DFT results

r2SCAN predicts that a (11-20)-oriented surface of Sr3MgPtO6 in R-3c (terminated by 2 Sr, with 2 O beneath) has a surface energy γ of 1.08 J m-2.
HSE06 predicts that Zr_La in La3SbO3 in C2/m (site 4i at 0.13 0 0.9) has a transition level ε(+/0) measured from the VBM of 0.69 eV, a donor ionization energy (+/0) of 0.60 eV, an acceptor ionization energy (0/−) of 0.93 eV, a transition level ε(0/−) measured down from the CBM of 0.37 eV, a transition level ε(−/2−) measured from the VBM of 0.94 eV and a transition level ε(−/2−) measured down from the CBM of 0.36 eV.
r²SCAN with HSE06 band edges predicts that V_Hf in hafnium(IV) sulfide (HfS2) in Fd-3m (remark: further charges may be stable) has a transition level ε(2+/0) measured from the VBM of 0.54 eV, a transition level ε(2+/0) measured down from the CBM of 0.89 eV, a transition level ε(0/2−) measured from the VBM of 0.99 eV, a transition level ε(0/2−) measured down from the CBM of 0.44 eV, a transition level ε(2−/4−) measured from the VBM of 1.05 eV and a transition level ε(2−/4−) measured down from the CBM of 0.39 eV.
r²SCAN+rVV10 with HSE06 band edges predicts that N_O in Te4O9 in R-3 (site 18f at 0.03 0.77 0.55) (remark: further charges may be stable) has a number of unpaired electrons in the +3 charge state of 0.00, a number of unpaired electrons in the +2 charge state of 1, a number of unpaired electrons in the +1 charge state of 0.00 and a number of unpaired electrons in the -1 charge state of 0.00.
r2SCAN gives a (11-20)-oriented surface of α-silver gallate (AgGaO2-terminated, with AgGaO2 beneath) an Ag surface-atom displacement along the outward normal, referenced to the slab center of 0.01 angstrom, a Ga surface-atom displacement along the outward normal, referenced to the slab center of -0.21 angstrom and an O surface-atom displacement along the outward normal, referenced to the slab center of 0.04 angstrom.
r²SCAN+rVV10 gives neutral V_Sr in Sr3In2P4 in Pnnm (site 4g at 0.29 0.2 0, Sr-rich) a ΔEf without atomic relaxation of 5.31 eV and a total moment difference (final − initial) of 0.0 Bohr magnetons.
HSE06 predicts that a (010)-oriented surface of KCu2VS4 in Ama2 (S-terminated, with K beneath, from the bulk band edges) has an ionization energy of 5.03 eV.
r2SCAN gives the (100) surface of Ag5SiO4 in Pnnm (ending in 2 Ag over Ag2O) a WF of 4.70 eV.